DFT results

RPBE//r²SCAN+rVV10 predicts that gaseous Al(NMe2)3 (remark: only r2SCAN+rVV10 has a lab check's verdict) has an energy change on forming the dimer from two monomers, per dimer of -0.83 eV.